Calculated properties

We ran r2SCAN on antiperovskite La3InO (under uniaxial strain of +2.25% in the [110] direction) and found that its crystal density is 6.838 g cm⁻³, its average nearest-neighbour interatomic distance is 2.752 angstrom, its smallest first-neighbour distance of indium is 3.573 angstrom, its maximum distance from In to its first-shell neighbors is 3.677 angstrom and its average Poisson strain is -0.583 %.